{"formula": "Pt₃B₂", "sg": "No. 167", "xc": "PET-OMAD-S (machine-learned potential)", "Voigt–Reuss–Hill shear modulus [GPa]": 83.48, "Young's modulus (Voigt–Reuss–Hill average) [GPa]": 225.9, "C11 [GPa]": 365.2, "C12 [GPa]": 216.3, "C13 [GPa]": 218.5, "C33 [GPa]": 289.7}